Calculated properties

At the r²SCAN level, LaYPt₂ (space group Amm2, #38) (+1.6% (001) biaxial strain, out-of-plane dimension fixed) shows a density of states within about 0.2 eV of the Fermi level of 0.654 states/eV per atom, a mean Fermi velocity of 4.868 10⁵ m/s, an energy relative to the unstrained cell of 7.763 meV/atom and a mean in-plane stress, positive in tension of 3.151 GPa. At the rVV10+SOC level, Ge2SSeTe2 (space group P3m1) (on the lattice of Sn2SSeTe2) shows a density of states within about 0.2 eV of the Fermi level of 0.730 states/eV per atom. At the r²SCAN level, PtZn2Ge (space group P63/mmc) shows a density of states within about 0.2 eV of the Fermi level of 0.171 states/eV per atom. At the HSE03 level, La₃AuAl₃Si₂ (space group P6̄2m, #189) shows a density of states within about 0.2 eV of the Fermi level of 0.413 states/eV per atom. At the PBEsol level, Zr₂Au₃ (space group P4/nmm, #129) shows a density of states within about 0.2 eV of the Fermi level of 0.484 states/eV per atom. According to HSE06, La₂NiSn (space group R3m, #160) has a density of states within about 0.2 eV of the Fermi level of 0.513 states/eV per atom and a mean Fermi velocity of 3.382 10⁵ m/s. At the PBEsol level, Cu2SiSe3 (space group Imm2) (on the lattice of Cu2SiS3) shows a density of states within about 0.2 eV of the Fermi level of 0.057 states/eV per atom. At the SOGGA level, Hf₂AlC MAX phase (in the unit cell of Hf₂GaC) shows a density of states within about 0.2 eV of the Fermi level of 0.289 states/eV per atom. According to PBEsol, CaPtPb₂O₆ (space group Cmmm, #65) (under an applied pressure of 5 GPa) (remark: doubtful) has a density of states within about 0.2 eV of the Fermi level of 0.239 states/eV per atom. According to TPSS, HfNbZn₆ (space group P4/mmm, #123) has a density of states within about 0.2 eV of the Fermi level of 0.481 states/eV per atom. At the PBEsol level, Ru₃Si (space group Fm3̄m, #225) (in the unit cell of Fe₃Si) shows a density of states within about 0.2 eV of the Fermi level of 1.273 states/eV per atom and a mean Fermi velocity of 2.771 10⁵ m/s. According to optB88-vdW, AuNi₂In (space group I4̄m2, #119) has a density of states within about 0.2 eV of the Fermi level of 0.612 states/eV per atom and a mean Fermi velocity of 4.623 10⁵ m/s. According to SCAN, AlIn₂Se₂S₂ (space group C2/m, #12) has a density of states within about 0.2 eV of the Fermi level of 0.221 states/eV per atom. According to LDA, TiNbSi (space group P4/nmm, #129) has a density of states within about 0.2 eV of the Fermi level of 0.603 states/eV per atom. At the rev-vdW-DF2 level, Al4AsSbBi2 (space group P2/m) (remark: doubtful) shows a density of states within about 0.2 eV of the Fermi level of 0.504 states/eV per atom. According to LDA, K2ScRuO6 (space group Fm-3m) has a density of states within about 0.2 eV of the Fermi level of 0.332 states/eV per atom. At the PBEsol level, L12 PtCo₃ shows a density of states within about 0.2 eV of the Fermi level of 1.215 states/eV per atom, a mean Fermi velocity of 3.291 10⁵ m/s, a spin polarisation near the Fermi level of -63.86 %, a shear modulus (Hill average) of 112.7 GPa, a Young's modulus (Hill average) of 291.7 GPa and an elastic constant C11 of 321.7 GPa. According to r²SCAN, ScPtNiZn (space group I-4m2) has a density of states within about 0.2 eV of the Fermi level of 0.358 states/eV per atom and a mean Fermi velocity of 5.875 10⁵ m/s. According to rev-vdW-DF2, HfTiZnIn (space group P4mm, #99) (+2.4% (001) biaxial strain, out-of-plane dimension fixed) has a density of states within about 0.2 eV of the Fermi level of 1.087 states/eV per atom, a mean Fermi velocity of 2.308 10⁵ m/s, an energy relative to the unstrained cell of 15.69 meV/atom and a mean in-plane stress, positive in tension of 4.932 GPa. According to HSE06, MoSi2-type Ti2Pd (space group I4/mmm) (+1.5% biaxial strain in the (110) plane, other dimensions held) has a density of states within about 0.2 eV of the Fermi level of 0.492 states/eV per atom, a mean Fermi velocity of 5.449 10⁵ m/s, an energy relative to the unstrained cell of 7.758 meV/atom and a mean in-plane stress, positive in tension of 4.922 GPa. At the LDA level, WAlO₄ (space group Cmmm, #65) (under biaxial strain of -1% in the (001) plane) shows a density of states within about 0.2 eV of the Fermi level of 0.219 states/eV per atom, an energy relative to the unstrained cell of 3.562 meV/atom and a mean in-plane stress, positive in tension of -5.537 GPa. At the rev-vdW-DF2 level, MgScCuZn (space group F4̄3m, #216) shows a density of states within about 0.2 eV of the Fermi level of 0.537 states/eV per atom and a mean Fermi velocity of 5.283 10⁵ m/s. According to r²SCAN, Y2Rh4AlGa3 (space group Amm2) has a density of states within about 0.2 eV of the Fermi level of 0.472 states/eV per atom. According to WC, MnFe₂Si (space group Fm3̄m, #225) (under biaxial strain of -0.8% in the (110) plane) has a density of states within about 0.2 eV of the Fermi level of 0.985 states/eV per atom, a mean Fermi velocity of 1.331 10⁵ m/s, a spin polarisation near the Fermi level of 98.06 % and a largest spin moment on one atom of 2.305 μB.